Task: estimate the mBEEF result for TaPt2Ag [P4/mmm] (cell parameters taken from HfPt2Ag).
Answer: density of states within about 0.2 eV of the Fermi level 0.623 states/eV per atom and mean Fermi velocity 4.254 10⁵ m/s

Task: estimate the DFT (LDA) result for TaNb3AsP3 [Pmm2].
Answer: density of states within about 0.2 eV of the Fermi level 0.137 states/eV per atom